Calculated properties

| compound | symmetry | system | functional | work function φ [eV] |
|---|---|---|---|---|
| ScMoBC | Cmcm | (111) surface | DFT (PBEsol) | 4.03 |
| orthorhombic LiCoB4(041) slab | Pbam | - | r2SCAN meta-GGA | 4.78 |